Within GGA-PBEsol, the band of the Si-H stretch of SiH bonded to three Si (3 modes per cell) at the reacting site before the step Cl* + H* → HCl(g) (at two bonded surface atoms (Si-Cl and Si-H)) on otherwise H-covered Si(110) (1.3 nm² cell) is found to have a d_avg of the bonds involved in the stretching mode of 1.506 angstrom. the reaction 3 Rh(C2H4)2Cp(g) + 4/3 Si3H8(g) → Rh3Si4(s) + 3 CpH(g) + 6 C2H4(g) + 23/6 H2(g) was studied in ωB97M-V with measured sublimation enthalpies and rev-vdW-DF2's formation energy of the solid (remark: this method missed its lab check), where its reaction enthalpy at 298 K equals -6.71 eV. the gas-phase dissociative electron attachment e⁻ + MnCp → Mn + Cp⁻ was studied in ωB97M-V//ωB97X-D3(BJ) (remark: not checked against measurements), where its thermodynamic threshold (T = 0 K) equals 0.40 eV. The etch step (*O)2SiF(OH) + HF(g) + H2O(g) → (*O)SiF2(OH) + *OH + H2O(g) (HF breaking the Si-O back bond, with H2O as the proton's relay) on amorphous SiO2 with an OH coverage of 4.1 nm⁻² (initial Si site coordination: 1 F at 1.59 Å + 3 O at 1.59/1.61/1.63 Å, A_cell = 1.45 nm²) was studied in RPBE//r2SCAN+rVV10 (remark: not checked against measurements; one patch of a glass that a learned potential made; one site of one small amorphous model; the reference surface relaxed to a lower form; the surface is metastable, as it has a lower form), where its E_coads of both molecules before reaction (negative if bound) equals -0.41 eV, its ΔE (separated reactants → separated products) equals 0.02 eV, its reaction energy from the separated reactants to the separated products, at the best site found equals -0.55 eV and its reaction energy before product desorption, relative to the separated reactants equals -0.26 eV.